Computed values

Formula; System; Functional; Remark; Segregation energy, E_seg = E(segregated) − E(most stable site in bulk Mo) [eV]
interstitial O in a bcc Mo Σ27 (1 4̄ 1)/(1̄1 4̄ 5) asymmetric GB with 35.4° misorientation; ML-potential energy ranking 2 of 87 (1 = lowest energy), solute loading 0.79 atoms per nm²; r²SCAN; "not checked against measurements; the solute changed the boundary's structure"; -2.37